Mg2Al2Po5 (P-3m1) | r²SCAN+rVV10 | Pugh's ductility index (B/G) 1.98 | vl 2.77 km/s | sound velocity vT (shear mode) 1.52 km/s | mean sound speed 1.70 km/s | Debye temperature θD 158 K | minimum lattice thermal conductivity 0.32 W m-1 K-1